Computed values

CCH₂CH₂CH(O)CHC* → CCH₂CHCH(O)CHC* + H* on Ru(0001) / rev-vdW-DF2 / C-H bond length in the transition state (breaking bond): 1.62 Å / imaginary frequency of the transition state (magnitude, rigid slab): 840 cm^-1 / transition-state net Bader charge of the adsorbate: -1.49 e / ZPE(TS) − ZPE(reactant state): -0.21 eV
conversion of adsorbed CH₂C(CH)CH₂ and adsorbed oxygen into adsorbed CH₂C(C)CH₂ and adsorbed OH on Mo(111) / rev-vdW-DF2 / C-H bond length in the transition state (breaking bond): 1.39 Å / H–O distance in the transition state, forming bond: 1.25 Å / imaginary frequency of the transition state (magnitude, rigid slab): 1388 cm^-1 / transition-state net Bader charge of the adsorbate: -2.21 e / ZPE(TS) − ZPE(reactant state): -0.14 eV
CH₂NH* → CHNH* + H* on Ir(111) / rev-vdW-DF2 (remark: the saddle has no imaginary mode on a rigid slab) / C-H bond length in the transition state (breaking bond): 1.30 Å / transition-state net Bader charge of the adsorbate: -0.23 e / ZPE(TS) − ZPE(reactant state): -0.15 eV
cyclo[CCCH₂CHCCHCHCH₂]* + O* → cyclo[CCCH₂CHCCCHCH₂]* + OH* on Rh(211) / rev-vdW-DF2 / C-H bond length in the transition state (breaking bond): 1.41 Å / H–O distance in the transition state, forming bond: 1.37 Å / imaginary frequency of the transition state (magnitude, rigid slab): 1644 cm^-1 / transition-state net Bader charge of the adsorbate: -1.23 e / ZPE(TS) − ZPE(reactant state): -0.11 eV